At the DFT (r2SCAN) level, BaZrAs2O8 (P-3) shows a formation energy per atom of -2.4 eV/atom.